First-principles data

1. In$_3$AlPAs$_3$ (space group Pmm2), P = 4 GPa: HSE06 lattice constant a 4.121 Å, lattice constant b 4.136 Å, lattice constant c 11.66 Å, density 5.238 g/cm³, mean distance to the nearest neighbour 2.505 Å, shortest distance from P to its first shell of neighbours 2.386 Å